DFT results

WInN3 (space group Pmc2_1)
functional: SG4
calculated direct gap E_g,dir: 1.103 eV